Computed values

Crystal	Space group	Case	Method	Remark	Result	observed
GaTlCs<sub>2</sub>Cl<sub>6</sub>	Fm-3m	-	rVV10	-	calculated band gap 2.02 eV	-
AlBAs<sub>2</sub>	R3m	biaxially strained by -2% in the (0001) plane	DFT (PBEsol)	-	lattice constant a 3.604 Å; lattice constant c 18.77 Å; density 4.428 g/cm³; mean distance to the nearest neighbour 2.164 Å; shortest distance from Al to its first shell of neighbours 2.339 Å; longest distance from Al to its first shell of neighbours 2.468 Å	-
In2Ga2Al3N7	R3m	-	DFT (r2SCAN)	-	energy of formation -0.80 eV per atom	-
Ge2SiN4	Fd-3m	+3% biaxial strain in the (111) plane	DFT (PBEsol)	-	lowest optical phonon at the zone centre (negative if imaginary) 130.9 cm⁻¹; mean lattice thermal conductivity at 300 K 26.32 W/(m K); lattice thermal conductivity across the c axis at 300 K 24.86 W/(m K); lattice thermal conductivity along the c axis at 300 K 29.25 W/(m K); mean lattice thermal conductivity at 300 K with a single isotope of each element 27.48 W/(m K)	-
Zn5Al2S8	I-4m2	-	DFT (PBEsol)	-	energy of formation -0.90 eV per atom	-
Cu<sub>2</sub>SrO<sub>3</sub>	Pmmn	-	MACE-MPA-0 (machine-learned potential)	-	volume 13.7 Å³ per atom	-
Cu<sub>3</sub>Au<sub>2</sub>	I4/mmm	6 GPa	optB88-vdW	-	density of states within about 0.2 eV of the Fermi level 0.283 states/eV per atom	-
HgAsP	P3m1	-	hybrid DFT (HSE06)	doubtful: the gap is so narrow that the bands may be crossed or inverted	calculated band gap 0.13 eV	-
BeMnGeSiAs<sub>4</sub>	I-4	-	LAK	-	net moment 0.62 μB per atom	-
Al<sub>2</sub>YN<sub>3</sub>	Cmc2<sub>1</sub>	-	DFT-LDA	-	calculated band gap 2.06 eV	-
Te<sub>2</sub>As<sub>2</sub>S	R-3m	4 GPa	rev-vdW-DF2	-	calculated band gap 0.28 eV	-
nickel disulphide	Pnnm	using the NiSe<sub>2</sub> cell parameters	DFT (PBEsol)	-	calculated band gap 0.00 eV	unstrained NiS2 (Pa-3): band gap 0.27 eV
In<sub>3</sub>Zn<sub>3</sub>As<sub>2</sub>PTe<sub>3</sub>	Cm	-	MACE-MPA-0+D3(BJ) (machine-learned potential)	-	energy of formation -0.29 eV per atom	-
Al4N3P	Cm	-	hybrid DFT (HSE06)	-	calculated smallest direct gap 1.358 eV	-
GaRhS	Pmn2<sub>1</sub>	[010] axis strained uniaxially by +1%	DFT (PBEsol)	without LO-TO splitting	top optical phonon 406 cm⁻¹	-
Ca2ZnSn	P4/mmm	-	HSE12s	without LO-TO splitting	top optical phonon 204 cm⁻¹	-
CsPdI3	C2/m	-	DFT (PBEsol)	-	bulk modulus 9 GPa	-
Te<sub>3</sub>SeO<sub>12</sub>	P2	-	DFT (r2SCAN)	-	hole mass (harmonic mean over directions) 2.568 m_e; highest zone-centre vibration of the computed cell 829.7 cm⁻¹; energy of mixing from TeO3 and SeO3 in the Pnna structure 8.289 meV/atom	-
ordered SrTe<sub>0.25</sub>Se<sub>0.75</sub>	Pmmm	-	DFT (PBEsol)	-	lowest optical phonon at the zone centre (negative if imaginary) 57.47 cm⁻¹; mean electronic relative permittivity 5.630; long-wavelength refractive index (mean over directions) 2.373	-
Ta<sub>2</sub>BaP<sub>2</sub>	I4/mmm	using the BaV<sub>2</sub>P<sub>2</sub> cell parameters	DFT (PBEsol)	-	resistivity times mean free path, ρλ (along c) 29.88 10⁻¹⁶ Ω m²	-
AuBa<sub>2</sub>O<sub>2</sub>F	R-3m	-	DFT (r2SCAN)	-	mean electron mass 0.73 electron masses	-
Pt2Cu	P63/mmc	-	hybrid DFT (HSE06)	-	volume 14.2 Å³ per atom	-
ordered Cd<sub>0.2</sub>Zn<sub>0.8</sub>S	R3m	-	PET-OMAD-S (machine-learned potential)	-	energy of formation -0.77 eV per atom	-
NiFe<sub>7</sub>	R-3m	-	EAM (force field)	-	elastic constant C44 62.60 GPa; Poisson's ratio (Hill average) 0.307; longitudinal speed of sound in a polycrystal 5.734 km/s; transverse speed of sound in a polycrystal 3.025 km/s; elastic Debye temperature 443.3 K	-
Ga<sub>2</sub>Mg	P6/mmm	-	HSE03	-	calculated band gap 0.00 eV	-
Mn<sub>3</sub>Ta<sub>2</sub>Si	R-3m	-	OFR2	-	net moment 0.51 μB per atom	-
TaW<sub>2</sub>TiSi<sub>4</sub>	Pmm2	-	DFT (r2SCAN)	doubtful	density of states within about 0.2 eV of the Fermi level 0.385 states/eV per atom	-
AgLuFr<sub>2</sub>Br<sub>6</sub>	Fm-3m	-	AM05	doubtful: it includes the strain energy of another functional's geometry	energy of formation -1.55 eV per atom	-
Mn<sub>7</sub>Pd	Fm-3m	-	DFT (r2SCAN)	doubtful	density of states within about 0.2 eV of the Fermi level 0.670 states/eV per atom; spin polarisation near the Fermi level -44.58 %; largest spin moment on one atom 4.261 μB	-
B<sub>3</sub>AlN<sub>3</sub>As	Cm	-	DFT (PBEsol)	without LO-TO splitting	top optical phonon 984 cm⁻¹	-
AlTaIn<sub>2</sub>B<sub>8</sub>	P6/mmm	-	rev-vdW-DF2	-	volume 11.3 Å³ per atom	-
In<sub>2</sub>Cu<sub>2</sub>MgS<sub>5</sub>	Cm	-	PET-OMAD-S+D3(BJ) (machine-learned potential)	without LO-TO splitting	top optical phonon 394 cm⁻¹	-